DFT results

Q: What does MACE-MPA-0 (machine-learned potential) give for CsRb3Pt2Cl12 [P-4m2]?
A: The G_Hill is 5.91 GPa, the Hill Young's modulus E_H is 14.72 GPa, the max. Γ phonon freq. (computed cell) is 323.4 cm^-1, the alloy formation enthalpy from the Fm-3m parent compounds Cs2PtCl6 and Rb2PtCl6 is 1.021 meV/atom, the Poisson's ratio (Hill) is 0.245 and the polycrystalline P-wave velocity is 2.238 km s⁻¹.

Task: estimate the SevenNet-l3i5 (machine-learned potential) result for Ga2In2AlSb5 [P1].
Answer: G_Hill 15.78 GPa, Hill Young's modulus E_H 41.21 GPa, max. Γ phonon freq. (computed cell) 261.6 cm^-1, alloy formation enthalpy from the C2 parent compounds In3Ga2Sb5 and Al3Ga2Sb5 0.698 meV/atom, Poisson's ratio (Hill) 0.306 and empirically estimated Vickers hardness 2.383 GPa

Q: What does PET-OMat-S (machine-learned potential) give for WVSi4 [Cmmm]?
A: The G_Hill is 140.9 GPa, the Hill Young's modulus E_H is 339.1 GPa, the Poisson's ratio (Hill) is 0.203, the polycrystalline P-wave velocity is 7.248 km s⁻¹, the polycrystalline transverse sound velocity is 4.424 km s⁻¹ and the θ_D from elastic constants is 613.3 K.

Task: estimate the LDA result for NbTaScLaO8 [C2].
Answer: G_Hill 58.89 GPa, Hill Young's modulus E_H 158.1 GPa, max. Γ phonon freq. (computed cell) 802.7 cm^-1, alloy formation enthalpy from the C2 parent compounds LaScNb2O8 and LaScTa2O8 -0.137 meV/atom, Poisson's ratio (Hill) 0.342 and polycrystalline P-wave velocity 5.992 km s⁻¹

Task: estimate the PET-OMAD-S (machine-learned potential) result for ZnCd4Se4S [Cm].
Answer: G_Hill 17.44 GPa, Hill Young's modulus E_H 47.27 GPa, max. Γ phonon freq. (computed cell) 268.0 cm^-1, alloy formation enthalpy from the Cm parent compounds Cd4ZnS5 and Cd4ZnSe5 5.537 meV/atom, Poisson's ratio (Hill) 0.355 and polycrystalline P-wave velocity 3.763 km s⁻¹

As measured, BaSnO3 (Pm-3m) has a shear modulus of 99.9 GPa (cubic, ceramic), a Young's modulus of 244 GPa (cubic, ceramic) and a Poisson's ratio of 0.22 (cubic, ceramic, 298 K, about 95% dense, derived from measured E and G).
Q: What does PBE give for perovskite barium metastannate?
A: The G_Hill is 88.45 GPa, the Hill Young's modulus E_H is 217.5 GPa, the elastic stiffness constant C11 is 250.5 GPa, the elastic stiffness constant C12 is 75.82 GPa, the elastic stiffness constant C44 is 89.18 GPa and the Poisson's ratio (Hill) is 0.230.

Q: What does PET-OMat-S (machine-learned potential) give for InNi4Sb [P-6m2]?
A: The G_Hill is 30.91 GPa, the Hill Young's modulus E_H is 86.53 GPa, the elastic stiffness constant C11 is 211.1 GPa, the elastic stiffness constant C12 is 169.0 GPa, the elastic stiffness constant C13 is 69.53 GPa and the elastic stiffness constant C33 is 261.8 GPa.

Task: estimate the PET-MAD-S 1.6 (machine-learned potential) result for LaCsSi4 [C222_1].
Answer: G_Hill 20.80 GPa, Hill Young's modulus E_H 55.36 GPa and Poisson's ratio (Hill) 0.331

Q: What does PET-OMAD-S+D3(BJ) (machine-learned potential) give for Al4AsP3 [P-43m]?
A: The G_Hill is 39.99 GPa, the Hill Young's modulus E_H is 103.4 GPa, the max. Γ phonon freq. (computed cell) is 433.9 cm^-1, the alloy formation enthalpy from the F-43m parent compounds AlAs and AlP is 3.479 meV/atom, the Poisson's ratio (Hill) is 0.292 and the empirically estimated Vickers hardness is 6.039 GPa.

Task: estimate the PET-OMAD-S (machine-learned potential) result for RhRu [P4/mmm].
Answer: G_Hill 200.3 GPa, Hill Young's modulus E_H 491.2 GPa, enthalpy of mixing ΔH_mix with respect to pure Fm-3m ruthenium and Fm-3m rhodium 16.94 meV/atom, Poisson's ratio (Hill) 0.226, polycrystalline P-wave velocity 6.693 km s⁻¹ and polycrystalline transverse sound velocity 3.982 km s⁻¹

Q: What does PET-OMat-S (machine-learned potential) give for Ni3PtGeSi [P3m1]?
A: The G_Hill is 32.36 GPa, the Hill Young's modulus E_H is 90.55 GPa, the elastic stiffness constant C11 is 255.1 GPa, the elastic stiffness constant C12 is 194.0 GPa, the elastic stiffness constant C13 is 132.7 GPa and the elastic stiffness constant C33 is 126.9 GPa.

Task: estimate the PET-OMAD-S (machine-learned potential) result for Zn3CdMg2S3Se3 [P31m].
Answer: G_Hill 21.50 GPa, Hill Young's modulus E_H 57.43 GPa, max. Γ phonon freq. (computed cell) 347.5 cm^-1 and alloy formation enthalpy from the P3m1 parent compounds MgZnSSe and CdZnSSe -1.156 meV/atom

Q: What does PET-OMat-S (machine-learned potential) give for Cu2NiPt [Cm]?
A: The G_Hill is 62.22 GPa, the Hill Young's modulus E_H is 167.3 GPa, the Poisson's ratio (Hill) is 0.344, the polycrystalline P-wave velocity is 4.576 km s⁻¹, the polycrystalline transverse sound velocity is 2.230 km s⁻¹ and the θ_D from elastic constants is 320.2 K.

Q: What does GFN1-xTB (tight binding) give for InGa2Al3P3As3 [Cm]?
A: The G_Hill is 28.62 GPa, the Hill Young's modulus E_H is 74.47 GPa, the max. Γ phonon freq. (computed cell) is 390.6 cm^-1, the alloy formation enthalpy from the R3m parent compounds GaAlPAs and InAlPAs is -41.91 meV/atom, the Poisson's ratio (Hill) is 0.301 and the empirically estimated Vickers hardness is 4.322 GPa.

Q: What does SevenNet-l3i5+D3(BJ) (machine-learned potential) give for Mg4Se3Te [Cm]?
A: The G_Hill is 15.89 GPa, the Hill Young's modulus E_H is 42.57 GPa, the Poisson's ratio (Hill) is 0.339, the polycrystalline P-wave velocity is 4.326 km s⁻¹, the polycrystalline transverse sound velocity is 2.134 km s⁻¹ and the θ_D from elastic constants is 236.4 K.

Task: estimate the PBE result for PbSiC2 [P3m1].
Answer: G_Hill 92.68 GPa, Hill Young's modulus E_H 225.9 GPa, elastic stiffness constant C11 267.7 GPa, elastic stiffness constant C12 71.69 GPa, elastic stiffness constant C13 46.69 GPa and elastic stiffness constant C33 343.1 GPa